DFT results

According to RPBE on rescaled r²SCAN geometries, a freestanding nanowire (growth direction [110], diameter 1.28 nm) of cubic tungsten (Im-3m, no. 229) (36 atoms per repeat, 300 K, current along the wire) (remark: not checked against measurements; the k-mesh may miscount a channel) has a ballistic quantum conductance at ΔEF = -0.2 eV of 9.15 G₀, a ballistic quantum conductance at ΔEF = -0.1 eV of 8.71 G₀, a ballistic quantum conductance at ΔEF = +0.1 eV of 6.00 G₀ and a ballistic quantum conductance at ΔEF = +0.2 eV of 6.21 G₀.
According to RPBE on rescaled r²SCAN geometries, a free-standing 0.6 nm diameter [111] nanowire of Mo (Im-3m) (5 atoms per repeat, 300 K, current along the wire) (remark: not checked against measurements) has a ballistic Landauer conductance of 6.00 G₀, an area-specific ballistic conductance G_bal/A of 1.60 ×10¹⁵ S/m², a bulk-normalized ballistic conductance per area of 1.31 and a CRTA conductivity divided by the bulk value at identical τ of 0.951.
According to r²SCAN on rescaled PBEsol geometries, a freestanding nanowire (growth direction [111], diameter 0.44 nm) of cubic platinum (Fm-3m, no. 225) (7 atoms per repeat, 300 K, current along the wire) (remark: not checked against measurements; very sensitive to the Fermi level) has a ballistic quantum conductance at ΔEF = -0.2 eV of 2.93 G₀, a ballistic quantum conductance at ΔEF = -0.1 eV of 2.82 G₀, a ballistic quantum conductance at ΔEF = +0.1 eV of 1.70 G₀ and a ballistic quantum conductance at ΔEF = +0.2 eV of 1.57 G₀.
At the RPBE on rescaled r²SCAN geometries level, a freestanding nanowire (growth direction [111], diameter 1.06 nm) of cubic rhodium (Fm-3m, no. 225) (42 atoms per repeat, 300 K, current along the wire) (remark: not checked against measurements; functionals differ widely on its moments; the k-mesh may miscount a channel) shows a ballistic Landauer conductance of 5.20 G₀, an area-specific ballistic conductance G_bal/A of 0.447 ×10¹⁵ S/m², a bulk-normalized ballistic conductance per area of 0.207, a CRTA conductivity divided by the bulk value at identical τ of 0.0338 and a majority-spin fraction of the ballistic conductance of 50 %.
At the PBEsol on rescaled r²SCAN geometries level, a free-standing 0.59 nm diameter [100] nanowire of RhSi (P213) (10 atoms per repeat, as Rh5Si5, 300 K, current along the wire) (remark: not checked against measurements; partly reconstructed from the ideal cut) shows a ballistic Landauer conductance of 1.00 G₀, an area-specific ballistic conductance G_bal/A of 0.284 ×10¹⁵ S/m², a bulk-normalized ballistic conductance per area of 2.89 and a CRTA conductivity divided by the bulk value at identical τ of 6.10.
At the PBEsol on rescaled r²SCAN geometries level, a freestanding nanowire (growth direction [100], diameter 0.58 nm) of orthorhombic titanium disilicide (Fddd, no. 70) (with a the shortest axis and c the longest, 9 atoms per repeat, as Ti3Si6, 300 K, current along the wire) (remark: not checked against measurements; partly reconstructed from the ideal cut) shows a ballistic quantum conductance at ΔEF = -0.2 eV of 0.882 G₀, a ballistic quantum conductance at ΔEF = -0.1 eV of 0.928 G₀, a ballistic quantum conductance at ΔEF = +0.1 eV of 1.38 G₀ and a ballistic quantum conductance at ΔEF = +0.2 eV of 1.64 G₀.
According to PBEsol + non-self-consistent spin-orbit coupling on rescaled r²SCAN geometries, a freestanding nanowire (growth direction [100], diameter 0.8 nm) of tetragonal molybdenum disilicide (I4/mmm, no. 139) (12 atoms per repeat, as Mo4Si8, 300 K, current along the wire) (remark: not checked against measurements) has a ballistic quantum conductance at ΔEF = -0.2 eV of 4.13 G₀, a ballistic quantum conductance at ΔEF = -0.1 eV of 3.32 G₀, a ballistic quantum conductance at ΔEF = +0.1 eV of 3.23 G₀ and a ballistic quantum conductance at ΔEF = +0.2 eV of 3.85 G₀.
At the r2SCAN meta-GGA level, a freestanding nanowire (growth direction [001], diameter 0.44 nm) of tetragonal tungsten disilicide (I4/mmm, no. 139) (9 atoms per repeat, as W3Si6, 300 K, current along the wire) (remark: not checked against measurements; partly reconstructed from the ideal cut; magnetic here, unlike the bulk, perhaps spuriously; another spin state competes) shows a ballistic Landauer conductance of 1.50 G₀, an area-specific ballistic conductance G_bal/A of 0.750 ×10¹⁵ S/m², a bulk-normalized ballistic conductance per area of 5.56, a CRTA conductivity divided by the bulk value at identical τ of 5.48 and a majority-spin fraction of the ballistic conductance of 33 %.